crystal  system  theory  remark  potential energy (relative to the slab at rest and the projectile far away) [eV]
Si(100)-(2×1), with one H on each dimer atom, after adding 2.5 HCl per nm²  one impact of a neutral 25 eV Ar atom, normal incidence, impact line 0.89 Å from a H atom 0.8 Å below the top and 0.40 Å from a Si atom 2.1 Å below the top, slab at 0 K, at peak force on the projectile  PBEsol on r2SCAN geometries  not checked against measurements; one trajectory, not a mean  10.96